First-principles data

compound  space group  system  method  remark  (+2/+1) double donor level above the valence band [eV]  (+2/+1) double donor level below the conduction band [eV]  (+1/0) donor level above the valence band [eV]  (+1/0) donor level below the conduction band [eV]
NaBa3TaO6  R-3c  O vacancy (VO)  DD-RSH-CAM  further charges may be stable  4.03  2.31  5.13  1.21